Within MACE-MPA-0 (machine-learned potential), Ni3Cu3Sn2 (Pmm2) (+1% biaxial strain in the (001) plane) is found to have a volume of 13.7 Å³/atom.
Within HSE06@PBE, La3TaO7 (Cmmm) (-0.5% biaxial strain in the (001) plane) is found to have a calculated smallest direct gap of 5.498 eV. In the lab, unstrained La3TaO7 (orthorhombic weberite, Cmcm) shows a band gap of 4.6 eV.
Within PBE, TiN (Fm-3m) (on the lattice of ScN) is found to have a net moment of 0.00 μB/atom.
hcp Ru (P63/mmc) (at 8 GPa) was studied in PET-MAD-S 1.6 (machine-learned potential), where its lowest optical phonon at the zone centre (negative if imaginary) equals 196.8 cm⁻¹.